According to RPBE on r2SCAN+rVV10 geometries, Pb single atom on pristine GaSe monolayer, free-standing (remark: not checked against measurements; the top is a crossing of two electronic states) has a barrier to cross the sheet from its landing position of 1.88 eV.

According to vdW-DF2, HfCp2Me2 adsorbed on TiN(111), with a full layer of O in the places of the next N (coverage 1.08 per nm², intact) (remark: an idealized termination; a bond of the surface opens) has a min. d(C–Ti), adsorbate C to surface Ti of 2.35 Å.

According to r²SCAN, an H atom (neighbours Zn at 1.70 Å (which has 4 O), Zn at 1.82 Å (4 O), In at 2.33 Å (4 O); nearest O at 2.59 and 2.76 Å) at an O vacancy holding one H (charge 0; as H on metal; the missing O was bonded to 2 In and 1 Zn; nearest metals In at 2.0 Å, In at 2.0 Å, Zn at 3.0 Å, Zn at 3.3 Å and In at 3.7 Å) in In-Zn-O in the amorphous phase (In:Zn at. ratio 2:1) (remark: not checked against measurements; a learned potential made the glass; it may ionize in a larger cell; this form is never the stable one in HSE06) has a ¹H isotropic hyperfine coupling constant of 48.7 MHz, a weakest principal hyperfine coupling to the hydrogen-1 nucleus of 46.0 MHz, a principal value of A(¹H) with the second-largest magnitude of 46.9 MHz and a ¹H A-tensor principal value (largest by absolute value) of 53.3 MHz.

At the RPBE ΔSCF on r2SCAN+rVV10 geometries level, an Al atom (bonded to 3 Br, and to 3 Cu of the surface) of intact adsorbed AlBr3 on pristine Cu(111) (coverage 1.14 per nm²) (remark: not checked against measurements) shows a ΔE_B(Al 2p3/2) relative to Al bound to 3 Br in AlBr₃(g), with the adsorbate-free work function φ added to the Fermi-referenced E_B of -3.47 eV.

At the r2SCAN on r2SCAN+rVV10 geometries level, a Cl atom (in Cl2Nb; bonded to Nb; one of 2 alike) of reacted NbCl5 (split into Cl2Nb (on Si) and 3 × Cl (on Si)) on Si(100)-p(2×2) (clean, buckled dimers) (coverage 0.85 per nm²) (remark: other products may be lower; less sure, as electrons probably drifted into a level that the hole pulls down) shows a Bader charge on Cl in the core-hole state, including the charge of the hole of 0.08 e and an increase in the adsorbate's Bader electron population with the core hole (an overestimate of the charge transfer) of 0.53.

According to rev-vdW-DF2//r2SCAN+rVV10, (ethylcyclopentadienyl)(pyrrolyl)ruthenium adsorbed on a full inhibitor layer of bis(dimethylamino)dimethylsilane (bound by SiMe2(NMe2)2 + H* → SiC4H12N* + C2H7N; 2.1 per nm²), less one molecule per cell, on amorphous SiO₂ with 4.1 OH per 100 Å² of surface (1.45 nm² cell) (remark: not checked against measurements; one patch of a glass that a learned potential made; the reference layer relaxed to a lower form; the slab has a lower form) has a molecular ΔE_ads (negative for binding) of -1.01 eV.

At the r²SCAN level, an In atom (neighbours O at 2.11, 2.14, 2.18, 2.23 and 2.32 Å; nearest metal Zn at 3.03 Å; 4.65 Å from the defect) at an O vacancy (charge +1; the missing O was bonded to 2 In and 1 Zn; nearest metals In at 1.9 Å, In at 2.0 Å, Zn at 2.1 Å, Zn at 3.4 Å and Zn at 3.4 Å) in In-Zn-O in the amorphous phase (In:Zn at. ratio 1:1) (remark: a learned potential made the glass; it may ionize in a larger cell; this form is never the stable one in HSE06) shows a s contribution to the local spin moment in the PAW sphere of 0.005 electrons, an α minus β p-electron population in the atom's PAW sphere of 0.003 electrons and a d-orbital spin population in the atom's PAW sphere of 0.000 electrons.

At the HSE06 level, C on N's site next to a vacancy of N in wurtzite AlN (P63mc) (charge +3, spin 1/2, about Cs symmetry, nucleus: Al with 3 N at 1.88 to 1.89 Å and 1 C at 1.93 Å, 1.93 Å from the atom with the most spin) (remark: the isotropic part lacks core polarization) shows a ²⁷Al isotropic hyperfine coupling constant of -25.5 MHz and an axial part b of the aluminum-27 hyperfine interaction (A∥ = A_iso + 2b) of -0.23 MHz.

According to harmonic transition-state theory on optB88-vdW//rev-vdW-DF2, Al(CH₃)₃Cl* + Ti(CH₃)Cl₂* → Ti(CH₃)₂Cl₂* + Al(CH₃)₂Cl* on Al₃Ti(110) (Al termination) (remark: the same calculation in rev-vdW-DF2 missed its lab check on barriers; an adsorbate has partly split; the saddle is only one stage's, and another may be higher; DFT didn't follow the whole path) has a log10 of the reverse rate constant in s⁻¹ at 300 °C, per site at unit coverages of 7.6.

According to LAK on r2SCAN geometries, a Ga atom (with a share of the trapped electrons; neighbours O at 1.96, 1.96 and 1.96 Å; nearest metal In at 2.67 Å; 1.53 Å from the defect) at an O vacancy holding one H (charge -1; as H on metal; the missing O was bonded to 1 In and 2 Ga; nearest metals Ga at 1.5 Å, In at 1.6 Å, Ga at 2.3 Å, Ga at 3.3 Å and Zn at 3.6 Å) in amorphous 1:4:1 indium-gallium-zinc oxide (remark: such values missed their lab check; a learned potential made the glass; metals trap two of the electrons, and in HSE06 such forms are almost never as stable as charge +1) has a ⁷¹Ga C_Q of -18.6 MHz and a quadrupolar asymmetry parameter η_Q of 0.28.

At the scalar-relativistic r2SCAN level, a neutral Cr atom interacting with a neutral Y atom in vacuum (lowest electronic state found, the interaction energy over the bare nuclei's repulsion) (remark: not checked against measurements) shows a screening function at r = 2 Å of -1.67e-05 and a screening function at r = 2.2 Å of -8.09e-05.

According to rev-vdW-DF2, Al(acac)(CH3) adsorbed on Al-terminated RuAl(100) (acac: acetylacetonate) has a d_max(Al-O) within the adsorbate of 1.88 Å and a d_max(C-O) within the adsorbate of 1.49 Å.

According to HSE06 on r2SCAN geometries, an O atom (bonded to 1 In and 2 Ga; 3.50 Å from the defect) at interstitial H (charge -1; as a hydroxyl; nearest metals Ga at 2.3 Å, Ga at 2.4 Å, Ga at 2.5 Å, In at 2.5 Å and In at 2.8 Å) in amorphous 2:3:1 indium-gallium-zinc oxide (remark: such values missed their lab check; a learned potential made the glass; it may ionize in a larger cell; metals trap two of the electrons, and in HSE06 such forms are almost never as stable as charge +1; the sign means little, as η is near 1) has a nuclear quadrupole coupling constant C_Q of ¹⁷O of 5.51 MHz.

According to harmonic transition-state theory on optB88-vdW//rev-vdW-DF2, MoO₂Cl₂(ads) → MoOCl₂(ads) + O(ads) on Mo(110) at a NH precoverage of 7.1 nm⁻² (1.12 nm² cell) (remark: the same calculation in rev-vdW-DF2 missed its lab check on clean surfaces' barriers; the layer rearranges into a higher form than its reference, and a lower one may exist; an adsorbed state may be short-lived; it may split as it lands; the layer has a lower arrangement that the search missed; the search may have missed a lower arrangement of the layer; may be too fast, as any rise to the separated fragments isn't counted) has a log₁₀ of the forward rate constant k_f (s⁻¹) at 200 °C of 8.2, a log₁₀ of the forward rate constant k_f (s⁻¹) at 300 °C of 8.9 and a log₁₀ of the forward rate constant k_f (s⁻¹) at 400 °C of 9.5.

At the r2SCAN+rVV10 level, an isolated Hf atom on suspended graphene with a 555-777 reconstructed double vacancy (where it lands) shows a Bader effective charge of Hf, positive for electron loss of 1.43 e, a Hirshfeld moment on Hf of 1.14 μB, a N↑ − N↓ of 2 μB and a shortest Hf-C distance of 2.26 Å.

According to scalar-relativistic r2SCAN, an isolated pair of neutral Rb and Ag atoms (lowest electronic state found, positive if the Ag end is positive) has a μ(R = 0.7 Å) of -4.47 D, a μ(R = 0.8 Å) of -3.24 D, a μ(R = 0.9 Å) of -3.08 D, a μ(R = 1 Å) of -3.56 D, a μ(R = 1.1 Å) of -4.14 D and a μ(R = 1.2 Å) of -4.69 D.